Computed values

r²SCAN predicts that a 2D sheet of ordered InTe₀.₂₅S₀.₂₅Se₀.₅ (remark: doubtful) has an electron affinity of 4.29 eV.
rev-vdW-DF2 predicts that WVN (Cm) has a density of states within about 0.2 eV of the Fermi level of 0.749 states/eV per atom.
HSE03 gives cubic Ag2O (Pn-3m) (-0.8% uniaxial strain along [110]) a calculated smallest direct gap of 0.862 eV. Experiment gives Ag2O (Pn-3m) a band gap of 1.46 eV (p-type).
PBE gives Al₉Co₂Ba (P6/mmm) a volume of 18.0 Å³ per atom.
PBE predicts that corundum V2O3 (R-3c) has a largest spin moment on one atom of 0.921 μB. Experiment gives it an ordered moment of 1.2 μB (for V).
SevenNet-l3i5 (machine-learned potential) predicts that CuSc₂SiN₄ (P6̄m2) has an energy of formation of -0.76 eV per atom.
MACE-MPA-0 (machine-learned potential) predicts that ZnZrSi (P6̄2m) has a bulk modulus of 116 GPa.
SevenNet-0 (machine-learned potential) gives Bi₂VMnBr₂ (Pm) (remark: not the ground state) a lowest optical phonon at the zone centre (negative if imaginary) of 26.75 cm⁻¹.